- single Zn adatom supported on a WS2 monolayer sheet, adsorbed without reacting with the surface: HSE06+D3(BJ)//r2SCAN+rVV10 (remark: the same calculation in r2SCAN+rVV10 missed its lab check) binding energy against the free atom (positive if bound) 0.39 eV
- a single Au adatom on monolayer 1T-SnS2, unreacted with the surface: r2SCAN+rVV10 (remark: this method missed its lab check; rests on an intact structure that is metastable against reacting with the surface) binding energy against the free atom (positive if bound) 1.53 eV
- a single Au adatom on Si(111), with one H on each top Si atom, including any reaction with the surface: HSE06+D3(BJ)//r2SCAN+rVV10 (remark: the same calculation in r2SCAN+rVV10 missed its lab check; it reacts with the surface, and a lower structure may well be missing) binding energy against the free atom (positive if bound) 1.28 eV
- Mg_1 on clean AlN(10-10), adsorbed without reacting with the surface: HSE06+D3(BJ)//r2SCAN+rVV10 (remark: the same calculation in r2SCAN+rVV10 missed its lab check) binding energy against the free atom (positive if bound) 1.56 eV
- single Ag adatom on bare C54-TiSi2(001), including reactions with the surface: r2SCAN+rVV10 (remark: this method missed its lab check; may include a change of the surface itself; it reacts with the surface, and a lower structure may well be missing; the thin slab distorts; the surface is metastable, as it has a lower form) binding energy against the free atom (positive if bound) 3.11 eV
- single rhenium atom on the (110) face of molybdenum, adsorbed without reacting with the surface: PBEsol (remark: the same calculation in r2SCAN+rVV10 missed its lab check) binding energy against the free atom (positive if bound) 7.30 eV